Calculated properties

When LaN2 in C2/c, #15 is calculated with r2SCAN meta-GGA, the density is 6.31 g/cm³, the energy above competing phases is -21 meV/atom, the cohesive energy is 5.55 eV/atom and the states at Fermi level is 0.50 per eV per atom. When NiTe3 in P2/m, #10 is calculated with r2SCAN+rVV10, the density is 7.44 g/cm³, the cohesive energy is 3.24 eV/atom and the states at Fermi level is 0.494 per eV per atom. When Li2MgO2 in P-3m1, #164 is calculated with r2SCAN+rVV10, the density is 2.79 g/cm³, the energy above competing phases is 31 meV/atom and the cohesive energy is 4.53 eV/atom. We ran r2SCAN meta-GGA on LaAuN2 in P2/m, #10 and found that its density is 8.79 g/cm³, its energy above competing phases is 362 meV/atom, its cohesive energy is 4.66 eV/atom and its states at Fermi level is 0.12 per eV per atom. When Sr4Ca2Mn2TiGe3O18 in P-3, #147 is calculated with r2SCAN meta-GGA, the density is 5.54 g/cm³, the energy above competing phases is 58 meV/atom and the cohesive energy is 5.51 eV/atom. When LiInO2 in P2 is calculated with r2SCAN meta-GGA, the density is 5.88 g/cm³, the energy above competing phases is 21 meV/atom and the cohesive energy is 4.34 eV/atom. When ZnSeO3 in Pnma is calculated with r2SCAN+rVV10, the density is 5.67 g/cm³, the energy above competing phases is 22 meV/atom and the cohesive energy is 3.80 eV/atom. Experimentally, ZnSeO3 (α) has a density of 3.94 g/cm³. When CuP in Pbca, #61 is calculated with r2SCAN meta-GGA, the density is 5.47 g/cm³, the energy above competing phases is 67 meV/atom, the cohesive energy is 3.72 eV/atom and the states at Fermi level is 0.19 per eV per atom.